monoclinic YAl<sub>3</sub>N<sub>4</sub> (Cm), Na in an interstitial position, ordered phase of the alloy
functional: DD-RSH-CAM
minimum Na–N interatomic distance in charge state +1: 2.30 Å
minimum Na–N interatomic distance in charge state 0: 2.25 Å

monoclinic Al<sub>7</sub>BN<sub>8</sub> (Cm), Na dopant on a B site, ordered phase of the alloy
functional: DD-RSH-CAM
minimum Na–N interatomic distance in charge state -2: 2.24 Å
off-center displacement of Na (charge state -2): 0.14 Å

β-silicon nitride, Na dopant on a Si site
functional: r²SCAN
remark: this charge state isn't settled
minimum Na–N interatomic distance in charge state +3: 2.32 Å
off-center displacement of Na (charge state +3): 2.58 Å
minimum Na–N interatomic distance in charge state 0: 2.37 Å
off-center displacement of Na (charge state 0): 2.25 Å
minimum Na–N interatomic distance in charge state -1: 2.24 Å
off-center displacement of Na (charge state -1): 2.14 Å